DFT results

| crystal | symmetry | system | functional | remark | result |
|---|---|---|---|---|---|
| AuBSe2 | I-42d | - | HSE06+D3 | - | energy of formation 0.02 eV/atom |
| TlAgZn2Se4 | I-42m | - | r2SCAN | - | density 6.11 g/cm³; energy above competing phases 21 meV/atom; cohesive energy 2.78 eV/atom |
| KIr2ZnGe2 | P4/nmm | - | r²SCAN+rVV10 | - | shear modulus 16 GPa; Young's modulus 43 GPa |
| HfTa2N5 | Cmcm | (041) slab | r2SCAN | - | surface energy 0.64 J/m2 |
| La3Ti20N30 | P2/m | (101) slab | r2SCAN | - | surface energy 1.03 J/m2 |
| Ca23PbW7PoO48 | P-1 | - | r²SCANh | - | volume 13.0 Å³/atom |
| cubic inverse perovskite Ba3SbN | - | - | r2SCAN | - | volume 33.5 Å³/atom |
| BiZn3O3F5 | P2_1/m | - | r²SCAN+rVV10 | - | net moment 0.00 μB/atom |
| Bi3O4I | Pna2_1 | - | r²SCAN+rVV10 | - | volume 21.2 Å³/atom |
| Ba2BeS2F2 | Ibam | (110) surface | band alignment in G0W0 (on r²SCAN's bands) | - | ionisation energy by G0W0 at the most stable face 4.96 eV; electron affinity by G0W0 at the most stable face -0.60 eV |
| LiTl11Pa4F32 | Cm | - | PBE0 | - | net moment 0.00 μB/atom |
| Cs2Sr2Te3 | R-3m | - | vdW-DF-cx | - | net moment 0.00 μB/atom |
| beta-ZnC2O4 | - | - | the RPA on the rivals' mixture (on r²SCAN's orbitals) | - | energy above the rivals' mixture by the RPA 81 meV per atom |
| CoNi2Ir5 | P-4m2 | - | r2SCAN | - | shear modulus 159 GPa; Young's modulus 405 GPa |
| SrO | P6_3/mmc | - | a calculation of effective masses (r²SCAN on HSE06's structure, without spin-orbit coupling) | - | distance from the electrons' edge to the other spin's 0.00 eV; electrons' distance to the next band at their edge 0.15 eV; holes' least distance to the next band, among the states near their edge 0.00 eV; hole mass in the lightest direction 3.63 mₑ; hole mass in the heaviest direction 7.27 mₑ; distance from the holes' edge to the other spin's 0.00 eV |
| Ni4Pt3 | R-3m | - | r2SCAN | - | volume 13.0 Å³/atom |
| K7SmIrTa7O24 | P1 | - | r²SCANh | 4f levels left out | computed band gap 1.99 eV |
| Ti13Mo6N21 | P-31m | rich: N | r2SCAN | - | surface energy of the lowest termination of the easiest face at the N-rich limit 1.61 J/m²; work function of the lowest termination of the easiest face at the N-rich limit 2.84 eV |
| LiHg2GaS4 | Pmn21 | - | r2SCAN | - | electronic permittivity by r2SCAN 6.12 |
| ScSnS2Br | Pnma | - | r²SCAN+rVV10 | - | shear modulus 24 GPa; Young's modulus 58 GPa |
| NaLiTlMgSbSe4 | R3m | - | r²SCAN+rVV10 | - | binding energy of a hydrogen-like donor 1.0 meV; orbital radius of a hydrogen-like donor 117.6 Å; static permittivity that screens a point charge 68.4 |
| CsPtCuC4 | Cmme | - | r²SCAN+rVV10 | - | density 5.57 g/cm³; energy above competing phases 65 meV/atom; cohesive energy 6.03 eV/atom; states at Fermi level 0.28 per eV per atom |
| Co2VGa | Fm-3m | double counting: fixed, kelvin: 600 | r²SCAN+DMFT at 600 K with a fixed double counting, paramagnetic | - | paramagnet's gap by DMFT 0.0 eV |
| Pb2Gd2O7 | Fd-3m | - | r2SCAN | - | bulk modulus 157 GPa |